DFT results

sulvanite-type copper vanadium selenide, Mo incorporated on the vanadium sublattice (Mo_{V}), at the defect's most favorable μ limit / r²SCAN with HSE06 band edges (remark: further charges may be stable) / formation energy ΔE_f with the Fermi level at the center of the bandgap 0.18 eV
Ba₇In₂Se₆F₈(001) surface in C2/m, terminated by a half layer of BaF₂, with Ba beneath, from the bulk band edges / HSE06 hybrid DFT / electron affinity (EA) 2.5 eV
ScMnFe(011) surface in Imma, terminated by a half layer of Fe, with Sc beneath / r2SCAN meta-GGA / work function Φ 3.1 eV
Ta2S in Pbcm, (001) surface, ending in S over Ta / r2SCAN meta-GGA / work function Φ 4.9 eV
SmZnSn in P63/mmc, (10-10) surface, ending in 0.5 Sm (out of 2 Sm) over Zn (out of ZnSn), Sn (out of ZnSn), 1.5 Sm (out of 2 Sm) and ZnSn / r2SCAN meta-GGA / isotropic part of the surface stress tensor (positive for tension) 0.7 N/m
CuAu-I ordered InGaAs2 in P-4m2, Zn on Ga's site next to interstitial H, an ordered alloy / HSE06 hybrid DFT (remark: shallow levels aren't counted) / lowest-energy charge state throughout the bandgap 0 e
MgHgCd2S4 in I-42m, (101) surface, ending in half a plane of Hg over S / r²SCAN+rVV10 / calculated forbidden gap width at the crystal surface 0.65 eV
Nb5Ge in Cmmm, (110) surface, ending in half a plane of Ge over Nb / r2SCAN meta-GGA / specific surface energy 2.2 J/m2